With DFT (r2SCAN), we obtain for the platinum gold sulfide Pt₅AuS₈ (F-43m) a net magnetization of 0.00 μB/atom.

Calculations on InGeSe (R-3m) with hybrid DFT (HSE06) yield a calculated direct gap Eg^dir of 0.78 eV and a calculated fundamental gap including spin–orbit effects of 0.75 eV.

Calculations on Zr₂Ga₃ intermetallic (Fdd2) with RPBE (remark: −2.09 eV and −2.08 eV on other faces) yield an OH adsorption energy (RPBE) of -1.395 eV.

With the study of adsorption in BEEF-vdW (on RPBE's structures), we obtain for the (20-1) face of hafnium zirconium nitride HfZr₄N (C2/c) (slab: large) a BEEF-vdW ensemble standard deviation of the CO adsorption energy of 0.32 eV.

With DFT (r2SCAN), we obtain for Ti₄SiC₂ (Cmcm) a volumetric mass density of 4.55 g/cm^3, an energy relative to the most stable decomposition products of 47 meV atom⁻¹, an E_coh per atom of 6.40 eV/atom and a D(EF) of 0.43 per eV per atom.

Calculations on the point defect Al_Be in Be₂GeSiAs₄ (I-4) with a hydrogen-like model (on r2SCAN's band mass) (remark: a hydrogen-like estimate) yield a distance of the deepest charge transition level from the closer band edge, calculated with HSE06 of 0.03 eV and an aluminum donor binding energy below the conduction band edge with the HSE06 hybrid functional of 0.03 eV.

With DFT (r2SCAN), we obtain for a neutral N vacancy in LaTaON2 (Fmmm) a change in total supercell magnetisation on introducing a vacancy of 0.98 Bohr magnetons.

Calculations on Mg₃₆RuIr₁₇ intermetallic (P4/mmm) with DFT (r2SCAN) yield a volumetric mass density of 7.91 g/cm^3, an energy relative to the most stable decomposition products of 29 meV atom⁻¹, an E_coh per atom of 3.83 eV/atom and a D(EF) of 0.30 per eV per atom.